HSE06 on r2SCAN geometries run on amorphous form of InGaZnO₄, O atom (bonded to 2 In and 2 Ga; 3.26 Å from the defect) at interstitial H (charge -1; as a hydroxyl; nearest metals Ga at 2.3 Å, In at 2.8 Å, In at 2.9 Å, In at 3.2 Å and In at 3.3 Å) (remark: such values missed their lab check; a learned potential made the glass; it may ionize in a larger cell; metals trap two of the electrons, and in HSE06 such forms are almost never as stable as charge +1) finished: ¹⁷O quadrupolar coupling constant C_Q = 2.57 MHz
transition-state theory on optB88-vdW//r2SCAN+rVV10 run on amorphous HfO2 with 6.7 OH per nm², reaction HfCl4 → HfCl3* + Cl* at a full inhibitor layer of butylamine (bound by BuNH2 + OH* → C4H10N* + H2O; 4.2 per nm²), 1.19 nm² cell, gas at 10 Pa (remark: not checked against measurements; from a constrained structure, not a true saddle; one patch of a glass that a learned potential made; other bonds change too; with estimated vibrations) finished: log10 of the backward rate constant (s⁻¹) at 250 °C = 7.3, lg(rf / s⁻¹) per site, reverse reaction excluded, T = 250 °C = 4.1
r2SCAN+rVV10 run on α-cristobalite SiO₂(101) surface with 4.9 single silanol groups per nm², band of the bend of OH bonded to Si (mixed with the skeletal bend at CH bonded to two C and Hf; Si-O stretch of OH bonded to Si; the lower in wavenumber of 2 such; one mode per cell) at the reacting site after the step O-H* + Hf(MeCp)2Me(OMe) → O-Hf(MeCp)2(OMe)* + CH4, 1.6 nm² supercell (remark: the product may have lower forms) finished: weight of the assigned motion in the band = 33 %
transition-state theory on HSE06-D3(BJ)//r2SCAN+rVV10 run on amorphous Si₃N₄ with 4.3×10¹⁴ cm⁻² NH₂ and 4.3×10¹⁴ cm⁻² NH, reaction [C6H5S]* + Mo(CO)6 → [C6H5S]Mo(CO)5* + CO at a full inhibitor layer of benzenethiol (bound by PhSH + NH2* → C6H5S* + NH3; 3.4 per nm²), less one molecule per cell,, at a gas pressure of 10 Pa, in a 1.16 nm² simulation cell (remark: not checked against measurements; from a constrained structure, not a true saddle; its edge-sharing tetrahedra may be unusually reactive; one patch of a glass that a learned potential made; the slab has a lower form; with estimated vibrations) finished: decadic logarithm of the rate coefficient in s⁻¹ for reaction out of the adsorbed state at 250 °C = -10.6
DFT-r2SCAN run on O at the Σ13 (31-40)[0001] symmetric tilt grain boundary in hcp Ru, one solute atom per 0.83 nm² (remark: only its sign was checked against measurements; the host has moments that may be an artifact) finished: Rice-Wang change in work of separation per solute atom, solute left in its as-cleaved position (negative if embrittling) = -2.21 eV, W_sep(segregated) − W_sep(clean), as-cleaved solute position = -0.43 J/m2